DFT results

[rVV10] SnVS4 (P2/c, #13), neutral vacant S site (next to 2 Sn and 1 V), pure-element reservoirs, 24-atom supercell (remark: doubtful: this method may have relaxed the cell to another structure than the given one): defect formation enthalpy ΔHf = 0.54 eV
[LDA] V2Se3, neutral vacant Se site (site 1 of 3) in a sheet, 30-atom host supercell, V-rich regime (remark: doubtful: it includes the strain energy of another functional's geometry): defect formation enthalpy ΔHf = 2.44 eV
[LDA] Y5Ga3 (C2/m), neutral Y vacancy (site 3 of 4), 32-atom cell, Y-rich (remark: doubtful: it includes the strain energy of another functional's geometry): defect formation enthalpy ΔHf = 2.94 eV
[TM] HCuOF (P21/c, #14), neutral vacant F site, pure-element reservoirs, 32-atom supercell (remark: doubtful: it includes the strain energy of another functional's geometry): defect formation enthalpy ΔHf = 3.59 eV
[SevenNet-0 (machine-learned potential)] La3Te4 (I-43d), neutral He interstitial, 28-atom cell, Te-rich: defect formation enthalpy ΔHf = -0.79 eV
[r2SCAN+D3(BJ)] Al5In2P2As5 (Cm, #8), neutral P on the As site (site 3 of 5), pure-element reservoirs, 42-atom supercell (remark: doubtful: it includes the strain energy of another functional's geometry): defect formation enthalpy ΔHf = -0.11 eV
[PET-OMat-S (machine-learned potential)] Al2CuIr (Cmme, #67), neutral vacant Ir site, pure-element reservoirs, 32-atom supercell: defect formation enthalpy ΔHf = 3.20 eV
[r²SCAN] Co2YLa (Amm2, #38), neutral Co self-interstitial, pure-element reservoirs, 28-atom supercell (remark: doubtful): defect formation enthalpy ΔHf = -0.74 eV
[HSE] ZnWNb14 (P4/mmm, #123), neutral W on the Nb site (site 2 of 5), pure-element reservoirs, 32-atom supercell (remark: doubtful: it includes the strain energy of another functional's geometry): defect formation enthalpy ΔHf = 0.15 eV
[HSE] InSc4C2S (P-6m2, #187), neutral S on the In site, pure-element reservoirs, 32-atom supercell (remark: doubtful: it includes the strain energy of another functional's geometry): defect formation enthalpy ΔHf = -0.87 eV
[LDA] SnPd5Mg6 (C2/m, #12), neutral vacant Pd site (site 3 of 3), pure-element reservoirs, 24-atom supercell (remark: doubtful: it includes the strain energy of another functional's geometry): defect formation enthalpy ΔHf = 1.56 eV
[r²SCAN] BiTa3K4O12 (Im-3m, #229), neutral vacant O site (next to 2 Ta), pure-element reservoirs, 40-atom supercell (remark: doubtful: the cell's symmetry or starting geometry may have kept it from a lower structure): defect formation enthalpy ΔHf = 3.99 eV
[MS0] IrZrAs (Imm2, #44), neutral Zr on the As site, pure-element reservoirs, 24-atom supercell (remark: doubtful: it includes the strain energy of another functional's geometry): defect formation enthalpy ΔHf = 1.18 eV
[GGA-PBEsol] ZrLi2Na2O4 (C2/m, #12), neutral vacant Li site, pure-element reservoirs, 27-atom supercell: defect formation enthalpy ΔHf = 4.35 eV
[GGA-PBEsol] ZnCd3SSe3 (Pm, #6), neutral vacant S site, pure-element reservoirs, 32-atom supercell: defect formation enthalpy ΔHf = 2.75 eV
[r²SCAN] MnVCa2O7 (Cm, #8), neutral vacant O site (site 3 of 5), pure-element reservoirs, 33-atom supercell: defect formation enthalpy ΔHf = 2.27 eV